rhombohedral ordered Hf0.5Ti0.5Ge (space group R-3m, rhombohedral) by DFT-PBE -> computed E_gap 0.00 eV
monoclinic Se4VZr (space group Pc, monoclinic), (001) biaxial strain, ε = -3.6% by hybrid DFT (HSE06) -> computed E_gap 0.00 eV